Simulation summary

According to PBE0-D3(BJ)//ωB97X-D3(BJ), dissociative ionization of gaseous MoH2F3 into MoH2F2 + F⁺ + 2 e⁻ by electron impact (remark: not checked against measurements; a ground state's spin is unsure) has a thermochemical threshold at 0 K of 21.71 eV.